| compound | system | theory | remark | average static electronic dipole polarizability [Å^3] |
|---|---|---|---|---|
| gaseous CoBr2 | name: cobalt dibromide | ωB97M-V without VV10//ωB97X-D3(BJ) | not checked against measurements | 10.8 |